DFT results

Calculations on a surface W atom (bonded to O and 10 W, and to N of the adsorbate; 1.0 Å below the adsorbate-free surface's top heavy atom; one of 2 alike) beside the adsorbed product of the step Hf(NMe2)4 → Hf(NMe2)3* + NMe2* on W(110)-(2×1) with 0.5 ML of O in threefold hollow sites (surface coverage 0.88 nm⁻²) with r²SCAN ΔSCF on r²SCAN+rVV10 geometries (remark: its lab check passed, but had no case like this; the product may have lower forms) yield a W 4f7/2 core-level binding energy relative to EF (calibrated against one experimental peak) of 31.53 eV, a W 4f7/2 core-level shift with respect to the substrate line of 0.14 eV, an initial-state W 4f7/2 chemical shift referenced to the substrate signal of 0.33 eV and a final-state relaxation term in BE(W 4f7/2) − BE(substrate W 4f7/2) of -0.19 eV.